Calculated properties

Cu2SnSeS2 (space group Cmc21) by HSE06 => net magnetization 0.0 μ_B/atom
RhBe16Sn7Ge8As32 (space group P2) by HSEsol => net magnetization 0.0 μ_B/atom
InSn2I5 (space group I4/mcm) by r2SCAN+rVV10 => net magnetization 0.0 μ_B/atom
InSbTe3 (space group R3m) by vdW-DF-cx => net magnetization 0.0 μ_B/atom
ordered Ga0.125Al1.875SiSe (space group C2) by r2SCANh => net magnetization 0.0 μ_B/atom
Ac3UO7 (space group Cmcm) by HSE06 => net magnetization 0.1 μ_B/atom
LiBaP (space group P63/mmc) by HSE06 => net magnetization 0.0 μ_B/atom
Cs4K2CuSi2O8 (space group P42/mnm) by r²SCAN (remark: the magnetic order is undecided) => net magnetization 0.1 μ_B/atom
TaNiGe (space group Pnma) by PBEsol => net magnetization 0.0 μ_B/atom
Lu8CrGe3O20 (space group P1) by r²SCAN (remark: the magnetic order is undecided) => net magnetization 0.1 μ_B/atom
K2SiAs2 (space group Ibam) by r2SCAN+rVV10 => net magnetization 0.0 μ_B/atom
Na2Sc3Te6 (space group C2/m) by r²SCAN => net magnetization 0.0 μ_B/atom
rhombohedral ZnIn2S4 by r2SCAN+rVV10 => net magnetization 0.0 μ_B/atom
Au(TeO3)Cl (space group P-1) by r2SCAN+rVV10 => net magnetization 0.0 μ_B/atom
BaSrMgWO6 (space group P4/nmm) by HSE06 => net magnetization 0.0 μ_B/atom
Ba2AuZn3 (space group Fmmm) by r²SCAN => net magnetization 0.0 μ_B/atom